| Formula | Case | Method | Remark | min(apc, bpc, cpc) [Å] | Middle pseudocubic lattice parameter [Å] | Pseudocubic long-axis length [Å] |
|---|---|---|---|---|---|---|
| monoclinic P21/c Hf₀.₅Zr₀.₅O₂ with uncompensated V_O on 1.56% of the O sites | fully relaxed Hf₁₆Zr₁₆O₆₃ supercell, one special quasi-random structure | r2SCAN | not checked against measurements | 5.132 | 5.206 | 5.304 |
| tetragonal (P42/nmc) HfO₂:Be with Be at a cation-site fraction of 3.12% and compensating V_O at an O-site fraction of 1.56% | in-plane cell vectors of the polar phase's (111) plane scaled by 0% biaxial strain, own orientation of lowest energy, one special quasi-random Hf₃₁BeO₆₃ cell | LDA | not checked against measurements; the tetragonal cell is distorted, and is tetragonal only on average | 5.003 | 5.021 | 5.107 |
| tetragonal (P42/nmc) ZrO₂:Bi with Bi at a cation-site fraction of 6.25% and compensating V_O at an O-site fraction of 1.56% | fully relaxed Zr₃₀Bi₂O₆₃ supercell, one special quasi-random structure | r²SCAN+rVV10 | not checked against measurements | 5.105 | 5.108 | 5.223 |
| monoclinic ZrO₂, space group P21/c, doped with zinc (3.12% of cation sites) and containing 1.56% compensating oxygen vacancies | in-plane cell vectors of the polar phase's (111) plane scaled by +2% biaxial strain, own orientation of lowest energy, one special quasi-random Zr₃₁ZnO₆₃ cell | PBEsol | not checked against measurements | 4.966 | 5.118 | 5.331 |